C16H28N2S2Zn (C2) by LDA => average volume per atom 8.6 Å^3/atom
Pb5Mg2Se2Te5 (R3m) by r2SCAN => average volume per atom 30.8 Å^3/atom
Ru5Pt2Si2Ge2 (P3m1), P = 20 GPa by MS0 => average volume per atom 13.4 Å^3/atom
intermetallic Sc2Rh4ZnAl (P4/mmm) by rev-vdW-DF2 => average volume per atom 14.9 Å^3/atom